Crystal  Symmetry  Case  Method  Remark  Result
Ga7P3As4  R3m  neutral As vacancy (site 2 of 4), 42-atom cell, from the pure elements  LDA  doubtful: it includes the strain energy of another functional's geometry  E_form 3.33 eV
CrMnRh6  P-6m2, no. 187  -  r²SCAN  -  length of lattice vector a 5.416 angstrom; lattice parameter c 4.302 angstrom
Ti2AlC MAX phase  P63/mmc, no. 194  point defect Co_Ti, 1 in 16  vdW-DF3-opt2  -  density of electronic states g(E) within roughly 0.4 eV on either side of the Fermi level 0.518 states/eV per atom
Ti3MoIr  Cmcm, no. 63  -  PET-OMat-S (machine-learned potential)  -  isotropic shear modulus μ (Hill approximation) 71.47 GPa; Hill Young's modulus EH 188.1 GPa; Poisson's ratio (Hill) 0.316; longitudinal wave velocity of the polycrystalline aggregate 5.377 km s⁻¹; transverse acoustic velocity vT in polycrystalline form 2.788 km s⁻¹; Debye temperature ΘD from the average sound velocity 371.9 K
Ba4Zn2In  R-3m, no. 166  -  PBEsol  -  volume per atom 37.7 Å³ per atom
Mg5Pd4In4  I4/m, no. 87  -  SevenNet-0 (machine-learned potential)  -  compression modulus 52 GPa
Pt2AgSe4  I41/amd, no. 141  point defect Ir_Pt, 1 in 8  MS-PBEl  -  density of electronic states g(E) within roughly 0.4 eV on either side of the Fermi level 0.402 states/eV per atom
Co4AgAl5  P4/mmm  (110) surface, 4.0 Å film  LDA  -  vacuum work function 4.86 eV
Y2CoAg  P4/mmm, no. 123  -  BEEF-vdW  -  density of electronic states g(E) within roughly 0.4 eV on either side of the Fermi level 0.718 states/eV per atom; spin polarization ratio near the Fermi energy 1.25 %; largest atomic spin magnetic moment 0.920 μB
β-Y2NCl3  C2/m, no. 12  -  TPSS  -  computed band gap 2.03 eV
WPt5  Cmmm, no. 65  neutral point defect Va_Pt (site 1 of 3), 36-atom cell  r²SCAN  -  average outward displacement of the defect's nearest neighbors -0.083 angstrom; maximum change in position of a host atom 0.123 angstrom
Mg5VO6  C2/m  N substituting for O (site 2 of 2), 1 in 18  PBEsol  -  substitution energy 2.87 eV